Calculated properties

* Hf3SnSe2S6, neutral selenium antisite on the sulfur site (next to 2 Hf and 1 Sn) in a sheet, 36-atom cell: HSE06 hybrid DFT CBM depth below vacuum 6.04 eV